Computed values

clean W(110) vs. amorphous SiO₂ with 4.1 OH/nm², initial uptake of trichloro(cyclopentadienyl)hafnium after the inhibitor bis(dimethylamino)dimethylsilane (100 Pa; a full layer wherever it stays), precursor at 10 Pa
functional: transition-state theory on rev-vdW-DF2//r2SCAN+rVV10 (no better than guessing on published processes)
remark: this method missed its lab check on sticking probabilities; first steps on ideal surfaces, not a film's selectivity; one patch of a glass that a learned potential made; the limits are for a further step that takes 1 s or no time; the slab has a lower form; this approach missed its lab check on selectivity; uptake on SiO2 may be too high; uptake on W(110) may be too high
lower limit of log10 of the uptake rate on W(110) over that on SiO2 (150 °C): -6.1
lower limit of log10 of the uptake rate on W(110) over that on SiO2 (250 °C): -4.8
upper limit of log10 of the uptake rate on W(110) over that on SiO2 (150 °C): -4.8
upper limit of log10 of the uptake rate on W(110) over that on SiO2 (250 °C): -3.7